Na2NdSe4Y (space group P2/m, No. 10)
functional: r²SCAN+rVV10
electron density of states mass: 0.97 m_e
effective density of conduction states at 300 K: 2.4e+19 per cm³
distance to the next conduction band: 0.03 eV
hole mass: 1.0 m_e
hole density of states mass: 1.8 m_e
effective density of valence states at 300 K: 6e+19 per cm³

EuIO6Zn (space group P312, No. 149)
functional: DFT-r2SCAN
electron density of states mass: 7.4 m_e
effective density of conduction states at 300 K: 5.1e+20 per cm³
distance to the next conduction band of its spin: 2.80 eV
distance to the conduction bottom of the other spin: 2.68 eV
hole mass: 3.2 m_e
hole density of states mass: 3.4 m_e

BiNp2Rb3Te6 (space group C2/m, No. 12)
functional: r²SCAN+rVV10
electron density of states mass: 6.1 m_e
effective density of conduction states at 300 K: 3.8e+20 per cm³
distance to the next conduction band of its spin: 0.00 eV
hole mass: 11 m_e
hole density of states mass: 7.2 m_e
effective density of valence states at 300 K: 4.8e+20 per cm³

ILaTl (space group P-3m1, No. 164)
functional: r²SCAN+rVV10
electron density of states mass: 2.3 m_e
effective density of conduction states at 300 K: 8.9e+19 per cm³
distance to the next conduction band: 0.69 eV
hole mass: 0.61 m_e
hole density of states mass: 0.57 m_e
effective density of valence states at 300 K: 1.1e+19 per cm³

Ba3MoO9Ti2 (space group C2/m, No. 12)
functional: r²SCAN+U
electron density of states mass: 1.6 m_e
effective density of conduction states at 300 K: 5.2e+19 per cm³
distance to the next conduction band of its spin: 0.49 eV
hole mass: 2.7 m_e
hole density of states mass: 4.4 m_e
effective density of valence states at 300 K: 2.3e+20 per cm³

C10H6Cl3NO2S (space group P-1, No. 2)
functional: r²SCAN+rVV10
electron density of states mass: 8.0 m_e
effective density of conduction states at 300 K: 5.7e+20 per cm³
distance to the next conduction band: 0.13 eV
hole mass: 8.0 m_e
hole density of states mass: 7.2 m_e
effective density of valence states at 300 K: 4.8e+20 per cm³

AsCaCl6K (space group P312, No. 149)
functional: r²SCAN+rVV10
electron density of states mass: 2.6 m_e
effective density of conduction states at 300 K: 1e+20 per cm³
distance to the next conduction band: 0.21 eV
hole mass: 9.6 m_e
hole density of states mass: 13 m_e
effective density of valence states at 300 K: 1.2e+21 per cm³

double perovskite Ba2DyO6Ta (space group Fm-3m, No. 225)
functional: DFT-r2SCAN
electron density of states mass: 2.4 m_e
effective density of conduction states at 300 K: 9.3e+19 per cm³
distance to the next conduction band: 0.00 eV
hole mass: 2.3 m_e
hole density of states mass: 7.3 m_e
effective density of valence states at 300 K: 5e+20 per cm³